Calculated properties

In3AlN4 (Cm) by DFT (r2SCAN) → shear modulus 67.8 GPa, Young's modulus 177 GPa, Poisson ratio 0.31, density 6.26 g/cm³, hydrostatic bulk modulus 154 GPa, universal anisotropy index 0.10
Ba2BiTaO6 (#12) by DFT (r2SCAN) → shear modulus 46.3 GPa, Young's modulus 125 GPa, Poisson ratio 0.35, density 8.01 g/cm³, hydrostatic bulk modulus 136 GPa, universal anisotropy index 0.92
C18H22N2O6 (#5) by r2SCAN+rVV10 → shear modulus 4.7 GPa, Young's modulus 12.5 GPa, Poisson ratio 0.33, density 1.39 g/cm³, hydrostatic bulk modulus 11.6 GPa, universal anisotropy index 1.1
Rh4AgGa5 (#123) by DFT (r2SCAN) → shear modulus 43.3 GPa, Young's modulus 119 GPa, Poisson ratio 0.38, density 10.1 g/cm³, hydrostatic bulk modulus 159 GPa, universal anisotropy index 0.46